Computed values

## reaction acac* → CH3C(CH)O* + CH3CO* on Mo(110), acac: acetylacetonate
harmonic transition-state theory on rev-vdW-DF2 results
remark: this method missed its lab check on barriers
log10 k$_{fwd}$ (s⁻¹) at 200 °C: 8.3
log10 k$_{fwd}$ (s⁻¹) at 300 °C: 9.2
log10 k$_{fwd}$ (s⁻¹) at 400 °C: 9.8
log10 of the backward rate constant in site⁻¹ s⁻¹ at 300 °C and unit coverages: 4.1

## the reaction Ru(tmm)(CO)3* + O* → Ru(CH2C(CH)CH2)(CO)3* + OH* on Ru(0001) precovered with 10.1 O per nm², 1.59 nm² cell, tmm: trimethylenemethane
harmonic transition-state theory on rev-vdW-DF2 results
remark: this method missed its lab check on clean surfaces' barriers; may be too fast, as any rise to the separated fragments isn't counted
log10 k$_{fwd}$ (s⁻¹ per site, unit coverages) at 200 °C: -3.0
log10 k$_{fwd}$ (s⁻¹ per site, unit coverages) at 300 °C: -0.3
log10 k$_{fwd}$ (s⁻¹ per site, unit coverages) at 400 °C: 1.6

## reaction Si(CH3)3(N(C(CH3)(NCH3))(CH3))* → Me-amd* + Si(CH3)3* on Ir(111), Me-amd: N,N'-dimethylacetamidinate
harmonic transition-state theory on optB88-vdW//rev-vdW-DF2 results
remark: the same calculation in rev-vdW-DF2 missed its lab check on barriers
log10 k$_{fwd}$ (s⁻¹) at 200 °C: 4.9
log10 k$_{fwd}$ (s⁻¹) at 300 °C: 6.4
log10 k$_{fwd}$ (s⁻¹) at 400 °C: 7.5
log10 of the backward rate constant in site⁻¹ s⁻¹ at 300 °C and unit coverages: -5.4
log₁₀ of the surface reaction probability per collision from the gas phase at 300 °C: 0.0

## dissociation of adsorbed cyclo[CH(O)CH$_{2}$CH$_{2}$CHCHCH$_{2}$CH$_{2}$CH] into cyclo[CCH$_{2}$CH$_{2}$CH(O)CHCH$_{2}$CH$_{2}$CH]* and H* on Rh(211)
harmonic transition-state theory on rev-vdW-DF2 results
remark: this method missed its lab check on barriers
log10 k$_{fwd}$ (s⁻¹) at 200 °C: 9.5
log10 k$_{fwd}$ (s⁻¹) at 300 °C: 10.1
log10 k$_{fwd}$ (s⁻¹) at 400 °C: 10.5
log10 of the backward rate constant in site⁻¹ s⁻¹ at 300 °C and unit coverages: 7.1